With hybrid DFT (HSE06), we obtain for Rb₃PtP₂ (space group C2/c, no. 15) a theoretical energy gap of 0.00 eV.